With r2SCAN+rVV10, we obtain for a neutral Ru vacancy in K2RuONCl5 [Pnma] a change in net spin moment caused by a single vacancy of 2 Bohr magnetons. Calculations on Ba7Mg2Mn3V2O20 [R-3m, no. 166] with r2SCAN+U yield a formation energy from the elements of -2.83 eV atom⁻¹. With r2SCAN, we obtain for the (010) surface of Fe5Pt [Cmmm, no. 65] a surface energy γ of 2.55 J m⁻². Calculations on the (1-10) surface of Ag18CoN6Se5O18 [P3, no. 143] with r2SCAN yield a surface energy γ of 0.49 J m⁻². With r2SCAN, we obtain for Mn2Fe7 [P-3m1, no. 164] a formation energy from the elements of 0.10 eV atom⁻¹. With r2SCAN, we obtain for Mg2NbN3 [P21/c, no. 14] a computed electronic band gap of 1.62 eV. With r2SCAN+U (on a learned potential's structures, which DFT didn't relax again where its forces were small, with any size correction from that potential's own relaxations), we obtain for ilmenite magnesium titanate a migration barrier E_m for 3D O diffusion by the vacancy mechanism of 1.47 eV. With r2SCAN, we obtain for the (211) surface of Sc4Ir3Zn [I4/mmm, no. 139] a surface energy γ of 1.87 J m⁻².